Calculated properties

At the LDA on r²SCAN+rVV10 geometries level, a polar o-phase (Pca21) HfO2 (100) film with 6 layers of metal ions and vacuum on both sides (polar axis c, 1×2 cell, bare, doped with 2 Al for Hf and 1 O vacancy per 51 Å² cell, dopants in the middle layers) (remark: not checked against measurements; the doped film is only metastable) shows an E_sol(Al) w.r.t. α-Al₂O₃ and monoclinic HfO2 of 1.317 eV per Al and a magnitude of the doping-induced change in the vacuum-level step of 0.31 eV.